r2SCAN+rVV10 predicts that O2ScSn (R-3m) has a modulus of rigidity of 58 GPa and an E of 151 GPa.

DFT (LDA) predicts that Zr2Ge (I4/mcm) has a modulus of rigidity of 90 GPa and an E of 221 GPa.

DFT-r2SCAN gives m-lanthanum vanadate a modulus of rigidity of 43 GPa and an E of 112 GPa.

DFT-r2SCAN gives MnRh (Pm-3m) a modulus of rigidity of 66 GPa and an E of 175 GPa.

DFT-r2SCAN predicts that BaO6SiTe (P312) has a modulus of rigidity of 56 GPa and an E of 145 GPa.

r2SCAN+rVV10 predicts that In36PdSe18Te17 (P3m1) has a modulus of rigidity of 14 GPa and an E of 35 GPa.

DFT-r2SCAN predicts that NTiZr2 (R-3m) has a modulus of rigidity of 67 GPa and an E of 173 GPa.

r2SCAN+rVV10 predicts that Cd3Hg2S4Se (Cm) has a modulus of rigidity of 15 GPa and an E of 41 GPa.

DFT-r2SCAN predicts that B2Fe5Y (Immm) has a modulus of rigidity of 102 GPa and an E of 256 GPa.

DFT-r2SCAN gives CdGeIn2N4 (I-42m) a modulus of rigidity of 63 GPa and an E of 166 GPa.

r2SCAN+rVV10 predicts that ordered ZnTe0.8Se0.2 (Imm2) has a modulus of rigidity of 26 GPa and an E of 67 GPa.

DFT-r2SCAN predicts that Nb6V7 (R-3m) has a modulus of rigidity of 43 GPa and an E of 119 GPa.

DFT-r2SCAN predicts that Bi2S6O21 (P-1) has a modulus of rigidity of 18 GPa and an E of 45 GPa.

r2SCAN+rVV10 predicts that ordered AgTe0.5Se0.5 (Cm) has a modulus of rigidity of 10 GPa and an E of 29 GPa.

DFT-r2SCAN predicts that Al2Cu2S3Se (C2) has a modulus of rigidity of 36 GPa and an E of 95 GPa.

r2SCAN+rVV10 gives AuCd24Hg7Te32 (P-43m) a modulus of rigidity of 11 GPa and an E of 30 GPa.

DFT-r2SCAN predicts that Co2PS3 (P21) has a modulus of rigidity of 96 GPa and an E of 232 GPa.

r2SCAN+rVV10 predicts that As7CrGe8Te20 (Cm) has a modulus of rigidity of 22 GPa and an E of 55 GPa.

DFT-r2SCAN predicts that Co14Pt (P42/mnm) has a modulus of rigidity of 55 GPa and an E of 152 GPa.

r2SCAN+rVV10 gives NbS4Tl3 (I-43m) a modulus of rigidity of 6.8 GPa and an E of 18.9 GPa.

r2SCAN+rVV10 predicts that CsCuS3Te (P213) has a modulus of rigidity of 7 GPa and an E of 19 GPa.

DFT-r2SCAN gives AsPd2 (P-62m) a modulus of rigidity of 16 GPa and an E of 45 GPa.

DFT-r2SCAN gives Y2Pd5Cu5 (Pmmm) a modulus of rigidity of 54 GPa and an E of 144 GPa.

DFT-r2SCAN gives STl2Zr4 (C2/m) a modulus of rigidity of 46 GPa and an E of 120 GPa.